DFT results

- orthorhombic NiSi (nickel silicide) (Pnma, No. 62), vacancy-assisted Ga migration, at a Si lattice site with a paired Si vacancy, cell axes ordered b < a < c, rich limits bounded by the pure elements or by spontaneously forming vacancies, no competing compounds included: optB86b-vdW on r2SCAN geometries (remark: the same calculation in r2SCAN missed its lab check; an upper bound; diffusion in real samples may be far faster) activation energy of diffusion with equilibrium vacancies, Ni-rich 2.30 eV, activation energy of diffusion with equilibrium vacancies, Si-rich 3.28 eV
- bare C54-TiSi2(001), C atom (bonded to O and 2 C, and to Si of the surface) of intact adsorbed hexafluoroacetylacetone (enol), coverage 0.64 per nm²: r2SCAN ΔSCF on r2SCAN+rVV10 geometries (remark: not checked against measurements; the thin slab distorts; the surface is metastable, as it has a lower form) core-level C 1s binding-energy shift (relative to C bonded to O and 2 C in gaseous Hhfac, 1.31, 1.36 and 1.52 Å from its heavy neighbours, after adding the adsorbate-free surface's work function) -3.68 eV, initial-state part of the C 1s shift (relative to C bonded to O and 2 C in gaseous Hhfac, 1.31, 1.36 and 1.52 Å from its heavy neighbours, after adding the adsorbate-free surface's work function) -1.23 eV, final-state (screening) part of the C 1s shift (relative to C bonded to O and 2 C in gaseous Hhfac, 1.31, 1.36 and 1.52 Å from its heavy neighbours, after adding the adsorbate-free surface's work function) -2.45 eV
- Ir (Fm-3m), free-standing 1.16 nm thick (100) film, 6 atomic layers, 300 K, current along [001]: PBEsol + non-self-consistent spin-orbit coupling on rescaled r2SCAN geometries (remark: not checked against measurements) conductance per unit width in the ballistic limit 22.6 G₀/nm, Sharvin conductance per unit area 1.52 ×10¹⁵ S/m², per-area ballistic conductance ratio (G/A)/(G/A)_bulk 0.783, CRTA conductivity divided by the bulk value at identical τ 0.575
- NO adsorbed on Si(111), with one H on each top Si atom, coverage 0.87 per nm², reacted: its N on 2 Si, inserted into a surface bond, and in the surface 1 Si-Si bond opened: r2SCAN+rVV10 (remark: not checked against measurements; other products may be lower) E_ads for reactive adsorption from the gas phase (negative if exothermic) -0.45 eV